We ran AM05 on WNbMoAl [P4mm] and found that its density of states within about 0.2 eV of the Fermi level is 0.935 states/eV per atom. When orthorhombic RuAl₃ [Pmmn, no. 59] is calculated with PBEsol, the density of states within about 0.2 eV of the Fermi level is 0.575 states/eV per atom. We ran N12 on tetragonal FeRh₂In [P4/mmm, no. 123] (-1.5% uniaxial strain along [100]) and found that its density of states within about 0.2 eV of the Fermi level is 0.892 states/eV per atom, its mean Fermi velocity is 2.214 10⁵ m/s, its spin polarisation near the Fermi level is -73.67 %, its largest spin moment on one atom is 3.025 μB, its energy relative to the unstrained cell is 0.513 meV/atom and its uniaxial stress, positive in tension is -0.721 GPa. We ran HISS on tetragonal HfTiCN [I4₁md, no. 109] (on the lattice of HfZrCN) and found that its density of states within about 0.2 eV of the Fermi level is 0.238 states/eV per atom. When hexagonal MgLuZn [P6̄2m, no. 189] is calculated with LDA, the density of states within about 0.2 eV of the Fermi level is 0.676 states/eV per atom. When orthorhombic ordered CdSe₀.₇₅Te₀.₂₅ [Pmmm, no. 47] is calculated with PBEsol, the density of states within about 0.2 eV of the Fermi level is 0.285 states/eV per atom. When tetragonal Ta₃In [P4/mmm, no. 123] is calculated with HSE06, the density of states within about 0.2 eV of the Fermi level is 0.396 states/eV per atom, the mean Fermi velocity is 4.850 10⁵ m/s, the shear modulus (Hill average) is 85.95 GPa, the Young's modulus (Hill average) is 220.9 GPa, the elastic constant C11 is 261.0 GPa and the elastic constant C12 is 150.0 GPa. When hexagonal ordered V₂In₀.₅Al₀.₅C [P6̄m2, no. 187] is calculated with PBEsol, the density of states within about 0.2 eV of the Fermi level is 0.592 states/eV per atom, the shear modulus (Hill average) is 127.4 GPa, the Young's modulus (Hill average) is 308.0 GPa, the elastic constant C11 is 345.4 GPa, the elastic constant C12 is 78.18 GPa and the elastic constant C13 is 106.9 GPa. When MnGaSi [I4/mmm] is calculated with LDA, the density of states within about 0.2 eV of the Fermi level is 0.635 states/eV per atom. When orthorhombic Cs₂VI₃F [Immm, no. 71] (+3% uniaxial strain along [010], other dimensions held) is calculated with PBEsol, the density of states within about 0.2 eV of the Fermi level is 0.413 states/eV per atom, the spin polarisation near the Fermi level is 100 %, the largest spin moment on one atom is 2.331 μB, the energy relative to the unstrained cell is 3.906 meV/atom and the uniaxial stress, positive in tension is 1.183 GPa. When monoclinic NiTi [P2₁/m, no. 11] is calculated with AM05, the density of states within about 0.2 eV of the Fermi level is 0.752 states/eV per atom and the mean Fermi velocity is 1.976 10⁵ m/s. When monoclinic ordered Ta₀.₇₅Nb₀.₂₅As₀.₂₅Sb₀.₇₅ [Cm, no. 8] is calculated with LDA, the density of states within about 0.2 eV of the Fermi level is 0.252 states/eV per atom. We ran HSE12 on tetragonal TiIrRhIn [I4̄m2, no. 119] and found that its density of states within about 0.2 eV of the Fermi level is 0.209 states/eV per atom and its mean Fermi velocity is 8.564 10⁵ m/s. We ran HSE06 on orthorhombic ScGeSe₃ [Cmc2₁, no. 36] (+1% biaxial strain in the (010) plane, other dimensions held) and found that its density of states within about 0.2 eV of the Fermi level is 0.193 states/eV per atom. We ran r²SCAN+SOC on orthorhombic TaRh₂ [Cmcm, no. 63] and found that its density of states within about 0.2 eV of the Fermi level is 0.653 states/eV per atom. When tetragonal AlLaSn [I4/mmm, no. 139] is calculated with SCAN (remark: doubtful: the average over energy may be far from the value at the Fermi level itself, and can even change the other way), the density of states within about 0.2 eV of the Fermi level is 0.606 states/eV per atom. When rhombohedral NaIrF₆ [R3̄, no. 148] is calculated with r2SCAN (remark: doubtful: the run may have ended in a false, metastable or unconverged electronic or spin state), the density of states within about 0.2 eV of the Fermi level is 0.681 states/eV per atom and the spin polarisation near the Fermi level is -100 %. We ran PBEsol on orthorhombic NiAl₃ [Pmmm, no. 47] and found that its density of states within about 0.2 eV of the Fermi level is 0.409 states/eV per atom, its Drude plasma energy (mean over directions) is 7.761 eV and its resistivity times mean free path, ρλ (mean over directions) is 7.698 10⁻¹⁶ Ω m². We ran r2SCAN on trigonal NbWSi₂C₄ [P3m1, no. 156] and found that its density of states within about 0.2 eV of the Fermi level is 0.325 states/eV per atom. We ran r2SCAN on hexagonal AuCu₅ [P6̄2m, no. 189] (on the lattice of AuZn5) and found that its density of states within about 0.2 eV of the Fermi level is 0.314 states/eV per atom. We ran MS2 on PdInO2 [P63/mmc] and found that its density of states within about 0.2 eV of the Fermi level is 0.124 states/eV per atom. We ran PBEsol on Li3Zn [P63/mmc] and found that its density of states within about 0.2 eV of the Fermi level is 0.391 states/eV per atom. We ran r2SCAN on Rh2In3 [P-3m1] and found that its density of states within about 0.2 eV of the Fermi level is 0.616 states/eV per atom. We ran r2SCAN on ScZr3C [Pm-3m] (on the lattice of ScZr3O) (remark: doubtful) and found that its density of states within about 0.2 eV of the Fermi level is 0.947 states/eV per atom.